Computed values

At the r2SCAN on HSE06 geometries level, a silver substitutional on hafnium in ordered Hf₀.₅Zr₀.₅O₂ [Pc, monoclinic] (polar orthorhombic phase, Hf and Zr in alternate (001) planes, charge 0, spin 1/2, about C1 symmetry, nucleus: O with 2 Hf at 2.10 to 2.14 Å, 1 Zr at 2.19 Å and 1 O at 2.20 Å, 2.2 Å from the atom with the most spin) (remark: in a test radical the isotropic part was over 25% off the all-electron value) shows an isotropic ¹⁷O hyperfine coupling a of -65.4 MHz and an axial ¹⁷O hyperfine coupling b (A∥ = a + 2b) of -54.4 MHz.

According to rev-vdW-DF2, the reaction Ru(cymene)(tmm)* → Ru(cyclo[C(CH(CH3)2)CHCHC(CH2)CHCH])(tmm)* + H* on Ru(0001) precovered with 7.5 O per nm² (1.59 nm² cell, cymene: p-cymene, tmm: trimethylenemethane) (remark: this method missed its lab check on clean surfaces' barriers; the barrier may be too high, as the path starts above the reactants' lowest state; any barrier to entering the layer is left out) has an energy of the transition state relative to the gas-phase reactant of -0.87 eV.